Computed values

orthorhombic Au3Si (space group Pmm2, orthorhombic) by DFT (PBEsol) → density of states within about 0.2 eV of the Fermi energy 0.295 states/eV per atom, ⟨vF⟩ 9.424 10⁵ m/s
Sr2Sc2O5 (space group P4/mmm) by r2SCAN+D3(BJ) → atomic volume 14 Å³/atom
rhombohedral CdPb3S3Se (space group R3m, rhombohedral) by r2SCAN+rVV10 → computed minimum direct band gap 1.469 eV
monoclinic Hf2NbC3 (space group C2/m, monoclinic) by DFT (PBEsol) → atomic volume 12 Å³/atom
trigonal CrHfAs2 (space group P-3m1, trigonal), (0001) biaxial strain, ε = +1% by DFT (PBEsol) → atomic volume 18 Å³/atom
trigonal TaTi2W3C3 (space group P3m1, trigonal) by rSCAN → atomic volume 13 Å³/atom
TaNbMo8 (space group Cmmm), +1% biaxial strain in the (001) plane by BEEF-vdW → atomic volume 16 Å³/atom
rhombohedral ordered InP0.2Sb0.8 (space group R3m, rhombohedral), +3% biaxial (0001) strain at constant perpendicular cell length by HSE06 hybrid DFT → density of states within about 0.2 eV of the Fermi energy 0.034 states/eV per atom, strain energy 19.64 meV atom⁻¹, mean in-plane normal stress in the tension-positive convention 2.956 GPa
monoclinic CdGeAsSb (space group Cc, monoclinic), cell parameters taken from CdSnAsSb by DFT (PBEsol) → wavenumber of the lowest-lying optical phonon at the Brillouin zone centre (negative if imaginary) 44.74 cm^-1
PbO (space group I4/m), +3.6% shear strain between [100] and [001] by r2SCAN+rVV10 → strain energy 0.108 meV atom⁻¹, shear stress component 0.043 GPa
In3Al2P2As3 (space group R3m), -1% biaxial strain in the (0001) plane by DFT (PBEsol) (remark: without LO-TO splitting) → ω_max(Γ) 430 cm^-1
CoNi3Ga4Ge4 (space group I-42m), -3.6% uniaxial strain along [110] by HSE06 hybrid DFT → density of states within about 0.4 eV of the Fermi energy 0.305 states/eV per atom, strain energy 9.816 meV atom⁻¹, uniaxial stress (tension positive) -6.085 GPa
orthorhombic WGa2 (space group Cmcm, orthorhombic) by DFT-LDA (remark: doubtful: it includes the strain energy of another functional's geometry) → ΔHf 0.0 eV atom⁻¹
orthorhombic RuAgO3 (space group Pmmm, orthorhombic) by DFT (PBEsol) → wavenumber of the lowest-lying optical phonon at the Brillouin zone centre (negative if imaginary) 115.0 cm^-1
orthorhombic ZnSb2 (space group Immm, orthorhombic) by PET-MAD-S 1.6 (machine-learned potential) → ΔHf 0.1 eV atom⁻¹
trigonal BiGaSeO6 (space group P312, trigonal) by WC → computed band gap 1.6 eV